crystal	space group	system	method	remark	trapping energy [eV]
Nb2SiTe4	P21/c	self-trapped electron	r2SCAN+rVV10	no self-trapped carrier was found	0.00
Hg₂ZnTe₃	Cc, no. 9	hole self-trapping	r2SCAN+rVV10	no self-trapped carrier was found	0.00